Simulation summary

Al2Se3S2 (#8) by PET-OMAD-S+D3(BJ) (machine-learned potential) -> atomic volume 21 Å³ per atom
TiNbN2 (#123), +0.8% biaxial strain in the (001) plane by r2SCAN -> atomic volume 10 Å³ per atom
In2Se3S2 (#8) by MACE-MPA-0+D3(BJ) (machine-learned potential) -> atomic volume 26 Å³ per atom
MoAlGe (#107) by MS-B86bl -> atomic volume 15 Å³ per atom